First-principles data

An O atom (neighbours In at 2.07 Å (which has 4 O), In at 2.14 Å (5 O), In at 2.17 Å (5 O); 2.42 Å from the defect) at an O vacancy (charge 0; the missing O was bonded to 4 In; nearest metals In at 1.8 Å, In at 2.0 Å, In at 2.4 Å, In at 2.7 Å and In at 3.9 Å) in amorphous mixed oxide of indium, gallium and zinc in the atomic proportions 10:1:1 was studied in r2SCAN with half a core hole (remark: such values missed their lab check; a learned potential made the glass), where its shift of the onset of the O K-edge absorption (relative to the same atom without the defect) equals -0.49 eV and its shift of the centroid of the O K-edge absorption (relative to the same atom without the defect) equals -0.34 eV.
Within DD-r2SCAN, P on N's site next to a vacancy of Ga in wurtzite GaN (P63mc) (net spin 1 μB at charge 0 and 0 μB at charge -1) (remark: the same atoms are lower as another defect; it has rearranged away from the named sites; a lower electronic state was found; the carrier changes its orbital on the way; a real capture probably passes through an excited state; one vibration describes it poorly; from an extrapolated curve; such barriers missed their lab check, and real ones can be far lower) is found to have a classical capture barrier from the configuration-coordinate curves (electron capture at charge 0) of 1.86 eV.
A Si atom (bonded to 3 O at 1.61 to 1.67 Å and 1 Si at 2.37 Å; 1.1 Å from the defect's centre; 2.1 Å into the amorphous SiO2 from the interface) at an O vacancy (charge -2; 2.0 Å into the amorphous SiO2 from the interface) in a stack of SiO2 on 4H-SiC(11-20) was studied in PBEsol ΔSCF on HSE06 geometries (remark: atoms' shifts narrowly missed their lab check; one small model of the interface; its carriers may lie in a trap of the stack's own; the defect has rebonded away from its first site; the frozen core made Si's shifts 12% too large in test molecules; includes this model's interface dipole; not converged with the cell's size), where its core-level Si 2p binding-energy shift (relative to the mean line inside the 4H-SiC without the defect) equals -0.66 eV and its initial-state part of the Si 2p shift (relative to the mean line inside the 4H-SiC without the defect) equals -1.51 eV.
A Zn atom (bonded to 4 O and 1 H; to 4 O without the defect; 2.11 Å from the defect) at interstitial H (charge -1; as H on metal; nearest metals Zn at 1.7 Å, Zn at 1.7 Å, Zn at 2.1 Å, Zn at 2.6 Å and In at 3.1 Å) in a-InZnO (In:Zn = 1:5) was studied in r2SCAN (remark: not checked against measurements; a learned potential made the glass; usually not the lowest form at this charge; without the cell's charged background, about 0.2 eV higher per unit of positive charge; with the core hole its sign may differ), where its initial-state Zn 1s binding-energy shift (relative to its element's mean in the defect-free film) equals -0.25 eV and its initial-state Zn 1s binding-energy shift (relative to the same atom without the defect) equals -0.08 eV.
Within r2SCAN, a C–Ta defect pair (CO–TaHf) in monoclinic HfO2 (P2_1/c, No. 14) (global-minimum configuration found for each charge state) (remark: its two charges lie on unlike sites or axes; not checked against measurements) is found to have a transition level above valence band (+2/-1) of 1.87 eV, a pressure coefficient of the transition level's height above the valence band (+2/-1) of 6 meV/GPa and a pressure coefficient of the transition level's depth below the conduction band (+2/-1) of -1 meV/GPa.
Cd-doped 3C-SiC (F-43m) with 6.25% of the Si sites substituted (3.0×10²¹ cm⁻³) (periodic neutral impurities, r2SCAN lattice of the undoped host, spin-orbit coupling neglected) was studied in HSE06 on r2SCAN geometries (remark: not checked against measurements; its carriers are neither clearly free nor bound; the valence band edge is ill-defined), where its calculated mean energy of the majority-spin impurity band in the gap (above the valence band edge) equals 0.07 eV, its calculated bottom of the majority-spin impurity band in the gap (above the valence band edge) equals -0.15 eV, its calculated top of the majority-spin impurity band in the gap (above the valence band edge) equals 0.25 eV, its filling of the majority-spin impurity band in the gap equals 100 %, its share on Cd of the majority-spin impurity band in the gap equals 14 % and its share on Cd's neighbors of the majority-spin impurity band in the gap equals 36 %.
Within optB88-vdW//rev-vdW-DF2, the NiSi(010) surface step CH3CH2CH3(ad) → CH3CHCH3(ad) + H(ad) (Ni/Si-terminated, cell edges b < a < c) (remark: not checked against measurements) is found to have a reaction energy (each species adsorbed separately) of -0.48 eV.
Vanadium (V, which isn't a vacancy) on Y's site in cubic Y2O3 (Ia-3) (on the Y site with 6 O neighbours at a mean 2.28 Å, net spin 2 μB at charge 0 and 3 μB at charge -1) was studied in HISS (remark: the host also self-traps holes; such barriers missed their lab check, and real ones can be far lower), where its classical capture barrier from the configuration-coordinate curves (hole capture at charge -1) equals 1.77 eV and its Marcus capture barrier (hole capture at charge -1) equals 1.74 eV.
Within ωB97M-V/C-PCM//B3LYP-D4, the aqueous cleavage of the Hf-O bond of Hf(OH)3-OZr(OH)3 (a cluster model of doped or mixed HfO2) by water (extra explicit H2O: 3, medium: pure water, reaction: hydrolysis) (remark: this method missed its lab check; includes the metal's uptake of water; the metal may hold too few waters; forms with a further bridge, which can be much lower, were left out) is found to have a Gibbs energy of the reactant complex relative to the separated reactants (25 °C) of -145.1 kJ/mol, a Gibbs energy of the transition state relative to the separated reactants (Hf-O breaks, 25 °C) of -87.1 kJ/mol and a Gibbs energy of the product complex relative to the separated reactants (25 °C) of -102.2 kJ/mol.
CH2CH2OH adsorbed on Ru(0001) precovered with 9.8 CO per nm² (1.02 nm² cell) was studied in rev-vdW-DF2, where its net Bader charge on the adsorbate equals -0.05 e, its work function change on adsorption equals -0.66 eV and its highest harmonic wavenumber of the adsorbate equals 3520 cm-1.
Within HISS, a Zr atom occupying a Sc lattice site (ZrSc) in bixbyite Sc2O3 (at the Sc site with 6 O neighbors (average distance 2.12 Å), spin moment 0 μB in the +1 charge state and 1 μB in the 0 charge state) (remark: one charge is never the lowest (negative U); this method missed its lab check) is found to have a transition level above valence band (+1/0) of 5.97 eV and a transition level below conduction band (+1/0) of 0.69 eV.
Within r2SCAN+rVV10, the reaction Co(CO)3(NO) → Co(CO)2(NO)* + CO (neutral ligand's displacement) on NH2/NH-terminated β-Si3N4(0001) (6.0 NH2 nm⁻², 6.0 NH nm⁻²) (periodic surface cell, 1.50 nm²) (remark: not checked against measurements) is found to have an adsorption energy before reaction (negative if bound) of -0.43 eV, a reaction energy (from the separated reactants to the separated products) of 0.30 eV, a reaction energy (from the separated reactants to the adsorbed products, before desorption) of 0.04 eV and a desorption energy of the gaseous product of 0.26 eV.
Within r2SCAN+rVV10//rev-vdW-DF2, the reaction Ir(MeCp)(cod)* + O* → Ir(cyclo[C(CH2)CHCHCHCH])(cod)* + OH* on Ir(111) precovered with 7.4 O per nm² (1.61 nm² cell, cod: 1,5-cyclooctadiene) (remark: the same calculation in rev-vdW-DF2 missed its lab check on clean surfaces' barriers; includes a transfer of charge that depends on the cell, and is probably overstated; the barrier may be too high, as the path starts above the reactants' lowest state) is found to have an activation barrier from the separately adsorbed reactants of 1.23 eV.
Zr migration by the vacancy mechanism in Ni2Si (Pnma) (on Ni's site, paired with a vacancy of Ni, axes b < a < c) was studied in RPBE on r2SCAN geometries (remark: not checked against measurements; an upper bound; activation energies built on it missed their lab check), where its migration barrier (along [100]) equals 1.63 eV, its upper bound on the migration barrier (within the (001) plane) equals 1.77 eV, its upper bound on the migration barrier (in all three dimensions) equals 1.87 eV and its top of the highest hop in which the guest moves (above the lowest guest-vacancy pair) equals 1.61 eV.
The ligand transfer F* + Al(C2H5)3 → C2H5* + AlF(C2H5)2, which hands C2H5 to a top Al atom (originally bonded to 2 O and 2 F) on am-Al2O3 with 7.2 F per nm² of surface (1.11 nm^2 surface supercell) was studied in r2SCAN+rVV10 (remark: one patch of a glass that a learned potential made; the surface is metastable, as it has a lower form), where its Bader charge of the reacting F atom at the transition state equals -0.93 e and its Bader charge of the reacting C atom at the transition state equals -0.71 e.
the scission of the Si-N bond of Si(NH2)F2-N(SiH3)2 (a Si3N4 model cluster) by H2PO4⁻ in aqueous solution (3 additional explicit water molecules, 1 M etchant, associative mechanism) was studied in r2SCAN-D4/SMD//B3LYP-D4 (remark: this method missed its lab check; in ωB97M-V/SMD it lies below a neighboring minimum, so is no barrier from that side), where its Gibbs energy of the fourth transition state relative to the separated reactants (H transfer, 25 °C) equals -43.8 kJ/mol.
An O atom (neighbours Ga at 1.86 Å (which has 4 O), Ga at 1.89 Å (4 O), Ga at 1.98 Å (4 O); 1.81 Å from the defect) at an O vacancy (charge +2; the missing O was bonded to 3 Ga; nearest metals Ga at 1.8 Å, Ga at 2.4 Å, Ga at 2.6 Å, Ga at 2.9 Å and Ga at 3.3 Å) in a-GaZnO (Ga:Zn = 5:1) was studied in LAK with a full core hole on r2SCAN geometries (remark: such values missed their lab check; a learned potential made the glass; includes a lasting rearrangement of the glass), where its shift of the onset of the O K-edge absorption (relative to the same atom without the defect) equals -0.28 eV and its shift of the centroid of the O K-edge absorption (relative to the same atom without the defect) equals -0.41 eV.
A vacancy–H defect pair (V_{O}–H_{i}) in ZrSiO4 (I4_1/amd, No. 141) (charge 0, spin 1/2, about Cs symmetry, nucleus: Zr with 7 O at 2.09 to 2.30 Å and 1 H at 2.36 Å, 3.76 Å from the atom with the most spin) was studied in r2SCAN on HSE06 geometries (remark: not checked against measurements; this charge is never the stable one), where its quadrupole coupling eQVzz/h of ⁹¹Zr equals -41.1 MHz.
Within r2SCAN + Kubo-Greenwood on PBEsol geometries, phosphorus atoms randomly occupying aluminum lattice sites in CuAl2 (I4/mcm, No. 140) (mean over directions with stationary atoms, defect-to-lattice-site ratio 2.9:100, or 4% of the aluminum positions) is found to have a residual resistivity of 12.1 μΩ cm and a residual resistivity per defect concentration of 4.2 μΩ cm per % of sites.
Within ωB97X-D3(BJ), the product complex of the gas-phase abstraction Sc(N(CH3)2)3 + O → Sc(CH3NCH2)(N(CH3)2)2 + OH (on the triplet surface) is found to have a C-H distance (bond that the reaction breaks) of 4.35 Å, a C-H Mayer bond order (bond that the reaction breaks) of 0.00, a O-H distance (bond that the reaction forms) of 0.96 Å and a O-H Mayer bond order (bond that the reaction forms) of 0.96.
Within HSE06 on r2SCAN geometries, a Zn atom (neighbours O at 1.94, 1.96 and 2.05 Å; H at 1.66 Å; nearest metal Ga at 2.91 Å; 1.66 Å from the defect) at an O vacancy holding one H (charge +1; as H on metal; the missing O was bonded to 1 In and 2 Zn; nearest metals Zn at 1.9 Å, In at 1.9 Å, Zn at 1.9 Å, Ga at 3.5 Å and Ga at 3.7 Å) in amorphous mixed oxide of indium, gallium and zinc in the atomic proportions 1:2:1 (remark: such values missed their lab check; a learned potential made the glass; includes a lasting rearrangement of the glass) is found to have a quadrupole coupling C_Q of ⁶⁷Zn of 34.7 MHz and a field-gradient asymmetry η of 0.23.
Ti substituting for Al at the Σ5 (210)[001] symmetric tilt grain boundary in CsCl-type NiAl (substituting for Al 2.1 Å from the boundary plane, one solute atom per 0.73 nm²) was studied in r2SCAN (remark: not checked against measurements), where its segregation energy from a substitutional site in bulk NiAl (negative if bound) equals -0.17 eV.
Within ωB97M-V/C-PCM//B3LYP-D4, the breaking of the Si-O bond by H2O attack on Si(CH3)2(OH)-OH (a molecular model of low-k organosilicate) in aqueous media (microsolvated by 3 additional waters, in pure water, direct adduct-free channel, not the lowest channel located) (remark: this method missed its lab check) is found to have a Gibbs energy barrier at 25 °C (largest rise from the reactants or any minimum reached first) of 140.9 kJ/mol.
the product complex for the gas-phase ligand-exchange reaction WH3(O)F + AlH3 → WH4(O) + AlH2F (singlet spin state) was studied in ωB97X-D3(BJ), where its O-Al Mayer bond order (additional bond between the two reactants) equals 0.73 and its total Hirshfeld charge on the first reactant's atoms equals -0.29 e.